Computed values

Crystal, Method, Remark, Result
"ThN (110) [Fm-3m]/Sr₂NBr (10-11) [R-3m], coincidence cell 2", r2SCAN+rVV10 with HSE06 band edges, this method failed a lab check: a barrier's change between two metals on one substrate, electron barrier height 0.677 eV; hole barrier height 2.20 eV
BAs (001) contacted by ZrSi, r2SCAN with HSE06 band edges, this method failed a lab check: a barrier's change between two contacts on one III–V crystal; this method failed a lab check: a barrier's change between two nitrides or other such compounds on Si or Ge, electron barrier height 1.15 eV; hole barrier height 0.608 eV
Mo₂C (010) [Pbcn]/TiO₂ (101) [I4₁/amd], r2SCAN+rVV10 with HSE06 band edges, this method failed a lab check: a barrier's change between two metals on one substrate, electron barrier height 0.216 eV; hole barrier height 3.38 eV
VN (100) [Fm-3m]/Ba₂CaWO₆ (001) [I4/m], r2SCAN+rVV10 with HSE06 band edges, this method failed a lab check: a barrier's change between two metals on one substrate, electron barrier height 0.860 eV; hole barrier height 3.38 eV
Rh (111) [Fm-3m]/B₄C (010) [Cm], r2SCAN+rVV10 with HSE06 band edges, this method failed a lab check: a barrier's change between two metals on one substrate, electron barrier height 2.27 eV; hole barrier height 1.52 eV
RuAl (110)/rock salt-type MgO (110) interface, r2SCAN+rVV10 with HSE06 band edges, -, electron barrier height 2.82 eV
Bi (0001)/Ga₂O₃ (01−12) (corundum type) interface, r2SCAN+rVV10 with HSE06 band edges, -, electron barrier height 1.59 eV
"Ag (100) [Fm-3m]/NaErS₂ (10-14) [R-3m], coincidence cell 2", r2SCAN+rVV10 with HSE06 band edges, this method failed a lab check: a barrier's change between two metals on one substrate; 4f levels left out, electron barrier height 0.795 eV; hole barrier height 2.34 eV
Zn (10-10)/1L WS₂ junction, r2SCAN+rVV10 with HSE06 band edges, "this method failed a lab check: a barrier's change between two contacts, against spectra", electron barrier height 0.688 eV; hole barrier height 1.38 eV
InP (110) contacted by W, r2SCAN with HSE06 band edges, this method failed a lab check: a barrier's change between two contacts on one III–V crystal; this method failed a lab check: a barrier's change between two nitrides or other such compounds on Si or Ge, electron barrier height 0.358 eV; hole barrier height 0.978 eV
HfMo₂ (111) [Fd-3m]/SiC₂N₄ (111) [Pn-3m], r2SCAN+rVV10 with HSE06 band edges, this method failed a lab check: a barrier's change between two metals on one substrate, electron barrier height 2.54 eV; hole barrier height 3.03 eV
TiSi (210) [Pnma]/SnSe (010) [Cmcm], r2SCAN+rVV10 with HSE06 band edges, this method failed a lab check: a barrier's change between two metals on one substrate, electron barrier height 0.0260 eV; hole barrier height 0.463 eV